First-principles data

Crystal & Theory & Remark & Result \\
\hline
In₀.₈₁₂₅Al₀.₁₂₅Ga₀.₀₆₂₅As₀.₀₆₂₅P₀.₉₃₇₅/In₀.₈₇₅Ga₀.₁₂₅As₀.₅P₀.₅ heterojunction on a (001) InP substrate & HSE06 + SOC & - & conduction band lineup (In₀.₈₇₅Ga₀.₁₂₅As₀.₅P₀.₅ measured from In₀.₈₁₂₅Al₀.₁₂₅Ga₀.₀₆₂₅As₀.₀₆₂₅P₀.₉₃₇₅) -0.365 eV; valence band lineup (In₀.₈₁₂₅Al₀.₁₂₅Ga₀.₀₆₂₅As₀.₀₆₂₅P₀.₉₃₇₅ measured from In₀.₈₇₅Ga₀.₁₂₅As₀.₅P₀.₅) -0.263 eV; computed E_g(In₀.₈₁₂₅Al₀.₁₂₅Ga₀.₀₆₂₅As₀.₀₆₂₅P₀.₉₃₇₅) 1.50 eV; computed E_g(In₀.₈₇₅Ga₀.₁₂₅As₀.₅P₀.₅) 0.872 eV \\
Ca₂AsI (0001) deposited on Si (111) & r2SCAN+rVV10 & - & shortest distance across the interface 2.58 Å \\
BaSrTi₂O₆ (110) [perovskite (100)] deposited on Pb₂ZrTiO₆ (110) [perovskite (100)] & r2SCAN+rVV10 with HSE06 band edges & - & valence band lineup (BaSrTi₂O₆ measured from Pb₂ZrTiO₆) -0.602 eV \\
HfB₂/AlAs (110) metal-semiconductor junction & r2SCAN & - & interface energy E_int 2.02 J/m^2 \\
amorphous SiO₂/HfO₂ gate stack with 75% Ho–25% B oxide dipole layer & r2SCAN & a learned potential made the glass & thickness increment Δt 2.37 Å; energy per cation relative to the crystalline oxide -0.053 eV \\
AlP (110) deposited on trigonal SiO₂ (101̄0) & r2SCAN+rVV10 with HSE06 band edges & - & valence band lineup (AlP measured from SiO₂) 3.17 eV; conduction band lineup (AlP measured from SiO₂) -2.43 eV \\
Ge/Ge0.90625Sn0.09375 on Ge(001) & HSE06 + SOC & - & conduction band lineup (Ge₀.₉₀₆₂₅Sn₀.₀₉₃₇₅ measured from Ge) -0.0601 eV; valence band lineup (Ge measured from Ge₀.₉₀₆₂₅Sn₀.₀₉₃₇₅) -0.197 eV; computed E_g(Ge) 0.716 eV; computed E_g(Ge₀.₉₀₆₂₅Sn₀.₀₉₃₇₅) 0.459 eV \\
Cd/InP (001) metal-semiconductor junction & r2SCAN with HSE06 band edges & this method failed a lab check: a barrier's change between two contacts on one III–V crystal; this method failed a lab check: a barrier's change between two nitrides or other such compounds on Si or Ge & Schottky barrier Φ_n 0.703 eV; Schottky barrier Φ_p 0.633 eV \\